Calculated properties

Calculations on W substituting for Ti in Zr2TiC3 (I4/mmm) (1 in 5) with LDA (VWN) yield a DOS within ~0.4 eV of EF of 0.220 states/eV per atom.